DFT results

Q: What does r²SCAN give for Ag2O4ScY (P-3m1, trigonal)?
A: The bulk/shear modulus ratio is 3.75, the longitudinal wave velocity is 5.43 km s⁻¹, the v_t is 2.41 km s⁻¹, the Debye velocity is 2.72 km s⁻¹, the Θ_D is 327 K and the κ_min is 0.93 W m⁻¹ K⁻¹.

Q: What does r²SCAN give for LuO9Ru3 (P2_1/m, monoclinic)?
A: The electron density-of-states effective mass is 2.7 m₀, the 300 K effective density of conduction-band states N_C is 1.1e+20 cm^-3, the separation between the lowest conduction band and the next one of the same spin is 0.00 eV, the hole mass is 5.3 m₀, the density of states effective mass of holes is 9.3 m₀ and the VB effective density of states at room temperature is 7.1e+20 cm^-3.

Task: estimate the r²SCAN result for Ni7SiAs2P2 (I4/mmm).
Answer: principal EFG component V_zz at the Si site 0.39 ×10²¹ V/m², silicon electric field gradient (EFG) asymmetry parameter 0.00, principal EFG component V_zz at the As site -2.72 ×10²¹ V/m², arsenic electric field gradient (EFG) asymmetry parameter 0.00, As quadrupolar coupling constant C_Q (absolute value) 20.4 MHz and highest-frequency As NQR line 10.2 MHz

Q: What does r2SCAN+rVV10 give for CaC2O4N4H6 (P2_1/c, monoclinic)?
A: The ΔH_f is -0.9 eV/atom.

Task: estimate the r²SCAN result for P5Sr (Pnma, orthorhombic).
Answer: plasma frequency 1.14 eV, rms band velocity at the Fermi level 3.65 ×10⁵ m/s, electrical resistivity times electron MFP 150 ×10⁻¹⁶ Ω m², ω_p,min 0.48 eV, highest plasma frequency ω_p in any direction 1.63 eV and product of bulk resistivity and mean free path (ρ_0λ) along the optimal axis 77.3 ×10⁻¹⁶ Ω m²

Q: What does HSE give for Mo2N (Pmm2, orthorhombic)?
A: The computed band gap E_g is 0.0 eV.
As measured, Mo2N (phase not stated) has a band gap of 0 eV (a metal, no gap).

Task: estimate the r²SCAN result for BaCu3Zn2 (Cmcm).
Answer: elastic tensor component C44 40.0 GPa, elastic tensor component C55 27.2 GPa and elastic tensor component C66 17.5 GPa

Task: estimate the r²SCAN result for CoGaPdSc (F-43m, cubic).
Answer: ΔH_f -0.6 eV/atom